| Compound | Symmetry | System | Functional | Remark | Result |
|---|---|---|---|---|---|
| As vacancy–O complex in the interface region of Al2O3 on the As-terminated (001) surface of In0.5Ga0.5As | - | 1.1 Å into the In0.5Ga0.5As from interface 1, the upper As-terminated (001) face of In0.5Ga0.5As against Al2O3 | TASK | one site in one model; a metastable level in HSE06; includes a wider rearrangement of the stack; the same calculation in HSE06 missed its lab check | (0/-1) charge transition level above the VBM of In0.5Ga0.5As 0.14 eV |
| Nb3Al | Pm-3n | free-standing 0.59 nm diameter [100] nanowire, 8 atoms per repeat, as Al2Nb6 | RPBE on rescaled r²SCAN geometries | this method missed its lab check on elements' work functions | WF 3.61 eV |
| gaseous SnMe(vinyl) | - | name: methyl(vinyl)tin | binary-encounter-Bethe (BEB) theory on Hartree-Fock orbitals with an ωB97M-V threshold | this method missed its lab check | peak value of the total electron ionisation cross-section Q_ion 12.6 Å² |
| aqueous-phase rupture of the Ta–O linkage in TaO(OH)2-OTaO(OH)2, a cluster mimicking Ta2O5, by a pair of HF molecules | - | 3 further explicit waters, etchant at 1 mol/L, its parts already together, a path on which the metal first binds the new group | ωB97M-V/SMD//B3LYP-D4 | this method missed its lab check; includes the metal's uptake of water; the metal may hold too few waters; forms with a further bridge, which can be much lower, were left out | relative Gibbs energy of IM3 (bond unbroken, new non-aqua ligand on the metal center, separated reactants = 0, 25 °C) -155.0 kJ mol⁻¹ |